Calculated properties

At the r²SCAN on HSE06 geometries level, substitutional Sc on the Si site paired with substitutional F on the C site in 4H-silicon carbide (4H polytype, charge +1, spin 1/2, on the hexagonal site of C and the quasi-cubic site of Si, about Cs symmetry, nucleus: Sc with 4 C at 2.08 to 2.94 Å and 1 F at 2.12 Å, part of the defect, 3.0 Å from the atom with the most spin) (remark: transition-metal guests' couplings missed their lab check) shows an a_iso(⁴⁵Sc) of 65.0 MHz and a b(⁴⁵Sc) (where A∥ = a + 2b) of 11.5 MHz.
According to DFT-HSE06, substitutional Zr on the Al site paired with substitutional Sc on the Al site in wurtzite aluminum nitride (charge -1, spin 1, about Cs symmetry, nucleus: Sc with 4 N at 2.07 to 2.13 Å, part of the defect, 2.79 Å from the atom with the most spin) (remark: transition-metal guests' couplings missed their lab check; the orbital term is left out, and may be large) has an a_iso(⁴⁵Sc) of 0.11 MHz and a b(⁴⁵Sc) (where A∥ = a + 2b) of 7.23 MHz.
At the r²SCAN on HSE06 geometries level, S on O's site next to Sc on Hf's site in monoclinic HfO2 (P21/c) (charge 0, spin 1/2, on the O site with 3 Hf at a mean 2.08 Å, about C1 symmetry, nucleus: Sc with 6 O at 2.06 to 2.39 Å and 1 S at 2.41 Å, part of the defect, 2.41 Å from the atom with the most spin) (remark: transition-metal guests' couplings missed their lab check; this charge is never the stable one) shows an a_iso(⁴⁵Sc) of 13.9 MHz and a b(⁴⁵Sc) (where A∥ = a + 2b) of 4.97 MHz.